DFT results

| crystal | case | theory | remark | core-level C 1s binding energy (from the vacuum level of the adsorbate-free surface, calibrated to one measured line) [eV] |
|---|---|---|---|---|
| hydroxylated α-Al2O3(0001) slab carrying 15.3 bridging OH groups per square nanometer of surface | C atom (in a molecule with no bond to the surface; bonded to 3 C and Ru; one of 2 alike) of intact adsorbed tricarbonyl(2,3-dimethylbutadiene)ruthenium, at a coverage of 0.73/nm² | HSE06 ΔSCF on r2SCAN+rVV10 geometries | its lab check passed, but had no case like this | 289.76 |